Simulation summary

tetragonal perovskite PbTiO3, (110) plane strained biaxially by +3% by PET-MAD-S 1.6 (machine-learned potential) -> energy relative to the unstrained cell 12.33 meV/atom, mean in-plane stress, positive in tension 4.782 GPa
GeSiN2O (Cm, #8), +2% axial strain in the [010] direction by MACE-MPA-0 (machine-learned potential) -> energy relative to the unstrained cell 3.565 meV/atom, uniaxial stress, positive in tension 4.428 GPa
FeNi5O6 (C2/m, #12), (001) plane strained biaxially by -1% by SevenNet-0 (machine-learned potential) (remark: not the ground state) -> energy relative to the unstrained cell 1.394 meV/atom, mean in-plane stress, positive in tension -2.352 GPa
ZnSiN2 (R3m, #160), (0001) plane strained biaxially by +0.8% by PET-MAD-S 1.6+D3(BJ) (machine-learned potential) -> energy relative to the unstrained cell 1.655 meV/atom, mean in-plane stress, positive in tension 3.272 GPa
tetragonal GeS2 (I-42d, #122), -1.5% biaxial strain parallel to (110), zero out-of-plane strain by PET-OMAD-S (machine-learned potential) -> energy relative to the unstrained cell 1.918 meV/atom, mean in-plane stress, positive in tension -0.909 GPa
ordered Ge0.5Si2.5N4 (I-4, #82), (100) plane strained biaxially by +0.75% by GFN1-xTB (tight binding) -> energy relative to the unstrained cell 1.045 meV/atom, mean in-plane stress, positive in tension 2.086 GPa
LaSO (Cmce), +1.5% uniaxial strain along [100] by DFT-PBEsol -> energy relative to the unstrained cell 1.490 meV/atom, uniaxial stress, positive in tension 1.694 GPa
FeSeS (Pmn21, #31), (100) plane strained biaxially by +2.4% by DFT-PBE -> energy relative to the unstrained cell 14.40 meV/atom, mean in-plane stress, positive in tension 5.976 GPa
ordered AgCl0.5Br0.5 (Imma, #74), (001) plane strained biaxially by +1.2% by PET-MAD-S 1.6 (machine-learned potential) -> energy relative to the unstrained cell 0.589 meV/atom, mean in-plane stress, positive in tension 0.369 GPa
SnP (I4mm, #107), (001) plane strained biaxially by -1% by PET-MAD-S 1.6 (machine-learned potential) -> energy relative to the unstrained cell 2.789 meV/atom, mean in-plane stress, positive in tension -2.041 GPa
Ba2ScTaO6 (P4/mmm, #123), (001) plane strained biaxially by -3.6% by DFT-r2SCAN -> energy relative to the unstrained cell 47.09 meV/atom, mean in-plane stress, positive in tension -16.06 GPa
HfSSe (P3m1, #156), +2.25% shear deformation between [1-100] and [0001] by SevenNet-l3i5+D3(BJ) (machine-learned potential) -> energy relative to the unstrained cell 0.563 meV/atom, shear stress 0.351 GPa
SnGe (P63mc), +2.4% biaxial strain in the (11-20) plane by PET-OMAD-S (machine-learned potential) -> energy relative to the unstrained cell 9.331 meV/atom, mean in-plane stress, positive in tension 2.163 GPa
PbZrO3 (P4mm, #99), (100) plane strained biaxially by +2.4% by rVV10 -> energy relative to the unstrained cell 10.92 meV/atom, mean in-plane stress, positive in tension 4.628 GPa
GeSi2O6 (C2, #5), +3% biaxial strain parallel to (001), zero out-of-plane strain by rigid-ion Morse (force field) -> energy relative to the unstrained cell 5.409 meV/atom, mean in-plane stress, positive in tension 2.008 GPa
ordered Cd0.5Hg0.5S0.25Te0.75 (Pm, #6), (100) plane strained biaxially by -2.4% by PW91 -> energy relative to the unstrained cell 4.557 meV/atom, mean in-plane stress, positive in tension -0.939 GPa
PtSn4 (Ccce, #68), +1.5% biaxial strain parallel to (001), zero out-of-plane strain by PET-OMat-S (machine-learned potential) -> energy relative to the unstrained cell 3.928 meV/atom, mean in-plane stress, positive in tension 1.661 GPa
ordered W0.6Mo0.4 (C2/m, #12), (010) plane strained biaxially by -2% by DFT-PBE (remark: doubtful) -> energy relative to the unstrained cell 20.76 meV/atom
FeSn2 (Fmmm, #69), uniaxial [001] strain of +2%, laterally clamped by CHGNet 0.3.0 (machine-learned potential) -> energy relative to the unstrained cell 3.099 meV/atom, uniaxial stress, positive in tension 2.281 GPa
RbMg2AsSe (I-4m2, #119), (001) plane strained biaxially by -1.5% by DFT-PBEsol -> energy relative to the unstrained cell 3.295 meV/atom, mean in-plane stress, positive in tension -1.117 GPa
SbSeI (Pnma, #62), (100) plane strained biaxially by +2.4% by PBE+D3(BJ) -> energy relative to the unstrained cell 4.728 meV/atom, mean in-plane stress, positive in tension 0.986 GPa
KFeTe2 (C2/c), +1.5% biaxial strain in the (010) plane by DFT-PBEsol (remark: doubtful: it includes the strain energy of another functional's geometry) -> energy relative to the unstrained cell 7.297 meV/atom
ordered Ta0.5Nb0.5N (Imm2, #44), +3% biaxial strain parallel to (001), zero out-of-plane strain by PET-MAD-S 1.6 (machine-learned potential) -> energy relative to the unstrained cell 44.33 meV/atom, mean in-plane stress, positive in tension 20.89 GPa
Hf2VN3 (P2/m), -2.4% biaxial strain in the (001) plane by MACE-MPA-0 (machine-learned potential) -> energy relative to the unstrained cell 15.98 meV/atom, mean in-plane stress, positive in tension -9.882 GPa